The (001) surface of K2MgH4 (I4/mmm) (6.7 Å film) was studied in HSE, where its surface formation energy equals 0.12 J/m^2.
Within PBEsol+DMFT, BaNbP2O8 (P-3m1) is found to have a largest long-lived d-shell local moment in the paramagnetic state of 0.883 μB and an instantaneous d-shell moment (maximum over sites) of 1.485 μB.